DFT results

WPd2Pt (P4mm); r2SCAN; density of states at the Fermi level 0.79 per eV per atom
monoclinic Ba7Pd4Pt (Cm, No. 8); r2SCAN; density of states at the Fermi level 0.51 per eV per atom
monoclinic Ag8Sn3 (C2/m, No. 12); r2SCAN; density of states at the Fermi level 0.32 per eV per atom
tetragonal Hf3CrNi12 (P4/mmm, No. 123); r2SCAN; density of states at the Fermi level 0.49 per eV per atom
tetragonal TiNiPdAu (I-4m2, No. 119); r2SCAN; density of states at the Fermi level 0.37 per eV per atom
orthorhombic V12Au3Si (Pmmm, No. 47); r2SCAN; density of states at the Fermi level 1.03 per eV per atom
rhombohedral Sr3Pd7Ag2 (R-3m, No. 166); r2SCAN; density of states at the Fermi level 0.35 per eV per atom
trigonal Cu2PdTe6 (P-31m, No. 162); r2SCAN+rVV10; density of states at the Fermi level 0.49 per eV per atom
monoclinic Mg3Zr2NbN6 (C2/m, No. 12); r2SCAN; density of states at the Fermi level 0.17 per eV per atom
Sr2Pd3AuGa4 (P-4m2); r2SCAN; density of states at the Fermi level 0.48 per eV per atom
CoBiSb (Pmn21); r2SCAN; density of states at the Fermi level 0.33 per eV per atom
tetragonal In2BiSe (I4_1/amd, No. 141); r2SCAN+rVV10; density of states at the Fermi level 0.28 per eV per atom
tetragonal Au7ZnAl2 (I4/mmm, No. 139); r2SCAN; density of states at the Fermi level 0.30 per eV per atom
monoclinic ZrTi2Ni3PdAs4 (Pm, No. 6); r2SCAN; density of states at the Fermi level 0.17 per eV per atom
cubic V6PtGa (Pm-3, No. 200); r2SCAN; density of states at the Fermi level 0.91 per eV per atom
monoclinic Sc4Mn2Cu3C3 (C2/c, No. 15); r2SCAN; density of states at the Fermi level 0.39 per eV per atom
trigonal BiPdPtO6 (P-31c, No. 163); r2SCAN; density of states at the Fermi level 0.23 per eV per atom
CaY4Al5 (P4/mmm); r2SCAN; density of states at the Fermi level 0.40 per eV per atom
orthorhombic Ca5LaGa6 (Cmmm, No. 65); r2SCAN; density of states at the Fermi level 0.48 per eV per atom
tetragonal YV4Fe8 (I4/mmm, No. 139); r2SCAN; density of states at the Fermi level 0.54 per eV per atom
monoclinic Ca8AgGa2 (C2/m, No. 12); r2SCAN; density of states at the Fermi level 0.58 per eV per atom
cubic HfFe4Sn (F-43m, No. 216); r2SCAN; density of states at the Fermi level 1.14 per eV per atom
rhombohedral Cu6Zn8Si (R-3, No. 148); r2SCAN; density of states at the Fermi level 0.25 per eV per atom
monoclinic Pt3Bi4 (C2/m, No. 12); r2SCAN+rVV10; density of states at the Fermi level 0.46 per eV per atom